Calculated properties

- W(110) (clean surface), ordered monolayer of the amine C8H19N (R-NH2 → RNH2*, R = octyl), coverage 4.72 molecules nm⁻², 1 per surface cell: rev-vdW-DF2 (remark: this kind of calculation missed its lab check) monolayer thickness d between the uppermost atoms of the uncoated substrate and of the molecules, neglecting H 11.1 Å
- low-cristobalite SiO₂(101) with 4.9 single silanol groups per square nanometre, reaction O-H* + SiPh(OMe)3 → O-Si(OMe)3* + C6H6 (first ligand exchange), periodic surface cell, 1.63 nm²: r2SCAN+rVV10 TS distance between the H and C atoms that become bonded 1.29 Å, TS distance between the Si and O atoms that become bonded 1.94 Å, d(O–H) at the TS (bond cleaved) 1.29 Å, d(Si–C) at the TS (bond cleaved) 2.03 Å, ν_i(TS), lower bound 836 cm⁻¹
- clean TiN(100) slab, C atom (bonded to H, C and N; 4.3 Å above the adsorbate-free surface's top heavy atom) of intact adsorbed imidazole, adsorbed at an areal density of 0.86/nm²: RPBE ΔSCF on r2SCAN+rVV10 geometries (remark: not checked against measurements; the hole is probably overscreened in this small cell; a charge-transfer final state, so the main line may lie higher) core-level C 1s binding-energy shift (relative to C bonded to H, C and N in gaseous imidazole, 1.37 and 1.37 Å from its heavy neighbours, after adding the adsorbate-free surface's work function) -2.14 eV
- cubic diamond (carbon), substitutional Mg atom (Mg_C), lowest-energy structure taken separately for each charge: hybrid DFT (HSE06) minimum principal component of the elastic dipole tensor, charge state -1, Fermi level at the valence band maximum (positive for expansion) 26.2 eV, intermediate principal component of the defect elastic dipole in charge state -1, Fermi energy at the valence-band maximum, positive for a defect that expands the host 34.6 eV, maximum principal elastic dipole, charge -1, E_F − E_VBM = 0 (positive for expansion) 34.6 eV